Calculations on InZn₂Y₂ [P4/mbm] with PET-OMAD-S (machine-learned potential) (remark: without LO-TO splitting) yield a maximum zone-center phonon frequency (no LO-TO splitting) of 210 cm-1.
With rVV10, we obtain for Sb₃S₂ [I4/mmm] (remark: without LO-TO splitting) a maximum zone-center phonon frequency (no LO-TO splitting) of 145 cm-1.
With GGA-PBEsol, we obtain for Na2YScTe4 [P2/m] (remark: without LO-TO splitting) a maximum zone-center phonon frequency (no LO-TO splitting) of 224 cm-1.
Calculations on Y₆As₂P₃Te [C2/m] with MACE-MPA-0 (machine-learned potential) (remark: without LO-TO splitting) yield a maximum zone-center phonon frequency (no LO-TO splitting) of 282 cm-1.